{"compound": "gallium mononitride", "system": "pair made of zinc incorporated on the gallium sublattice and manganese incorporated on the gallium sublattice, charge +1, spin 1, about Cs symmetry, nucleus: Ga with 4 N at 1.93 to 2.03 Å, 3.2 Å from the atom with the most spin", "method": "r²SCAN on HSE06 geometries", "remark": "the isotropic part lacks core polarization; in a test radical the isotropic part was over 25% off the all-electron value", "⁶⁹Ga isotropic hyperfine coupling [MHz]": 24.9, "anisotropic part (A∥ − a_iso)/2 of the ⁶⁹Ga hyperfine interaction [MHz]": 1.77}